DFT results

- MnAl12 (Im-3): MACE-MPA-0 (machine-learned potential) heat of formation -0.10 eV/atom
- Fe6AlInC2 (#225): AM05 heat of formation -0.12 eV/atom
- CoPtGeSi (#4): GGA-PBEsol heat of formation -0.36 eV/atom
- parkerite-type Pd3Bi2Se2: GGA-PBE heat of formation -0.36 eV/atom
- CdZnAlGa3O8 (#8): RPBE (remark: doubtful: it includes the strain energy of another functional's geometry) heat of formation -1.59 eV/atom
- In3Al2GaN6 (Cm): PBE+D3 (remark: doubtful: it includes the strain energy of another functional's geometry) heat of formation -0.44 eV/atom
- CrI3, 2D sheet: vdW-DF2 (remark: doubtful: it includes the strain energy of another functional's geometry) heat of formation -0.74 eV/atom
- SnBiSbS4 (#160), 2D sheet, thickness 1 layer: PET-MAD-S 1.6 (machine-learned potential) (remark: doubtful: it includes the strain energy of another functional's geometry) heat of formation -0.35 eV/atom
- NbWMoS6 (#8), 2D sheet, thickness 1 layer: vdW-DF-C09 (remark: doubtful: it includes the strain energy of another functional's geometry) heat of formation -1.08 eV/atom
- YAgPb (#189): GGA-PBE heat of formation -0.41 eV/atom
- tetragonal ZrO2: r²SCAN+rVV10 (remark: doubtful: it includes the strain energy of another functional's geometry) heat of formation -3.84 eV/atom; vs lab value: ZrO2 (α, P21/c): formation enthalpy -1097.5 kJ/mol, or -3.7915 eV/atom (298 K)
- ZrGeSi4N8 (#6): PET-OMat-S (machine-learned potential) heat of formation -0.94 eV/atom
- PdIrCo3 (#10): GGA-PBEsol heat of formation 0.12 eV/atom
- HfSnS4 (Imma): GGA-PBEsol (remark: doubtful: it includes the strain energy of another functional's geometry) heat of formation -0.96 eV/atom
- CaInAl2As (#156): GGA-PBE heat of formation -0.25 eV/atom
- Ga8P7Sb (#8): SevenNet-0 (machine-learned potential) heat of formation -0.37 eV/atom
- Cd5HgS5Se (P31m): GGA-PBEsol heat of formation -0.56 eV/atom
- anti-CdI2-type Ti2O (P-3m1): r²SCAN heat of formation -1.99 eV/atom
- Ti2PdAu (#25): MACE-MPA-0 (machine-learned potential) heat of formation -0.45 eV/atom
- WMo3C4 (#44): PET-MAD-S 1.6 (machine-learned potential) heat of formation -0.20 eV/atom
- SnGeSi2O8 (#44): r²SCAN heat of formation -2.29 eV/atom
- La9Pd5Pt (#1): GGA-PBEsol heat of formation -0.66 eV/atom
- HfSeTe (#156): optB88-vdW (remark: doubtful: it includes the strain energy of another functional's geometry) heat of formation -1.10 eV/atom
- Rh2CdGe3 (#42): SCAN (remark: doubtful: it includes the strain energy of another functional's geometry) heat of formation -0.25 eV/atom